DFT results

Al2Ni10Y5 in Cm | DFT-r2SCAN | calculated bandgap 0.00 eV
Sn2ZnCdN4 in Pmn21 | DFT-HSE06 | calculated bandgap 0.88 eV
SnIn2HgS6 in I41/amd | DFT-HSE06 | calculated bandgap 1.84 eV
Ni4O3 in P4/mmm | DFT-r2SCAN | calculated bandgap 0.00 eV
Hf7Ge16SiO48 in P2 | DFT-HSE06 | calculated bandgap 5.74 eV
W12IrAl7O48 in P1 | DFT-HSE06 | calculated bandgap 3.91 eV
Ga2RuMg in Fm-3m | DFT-HSE06 | calculated bandgap 0.00 eV
ThCuCsSe3 in Cmcm | DFT-HSE06 | calculated bandgap 2.57 eV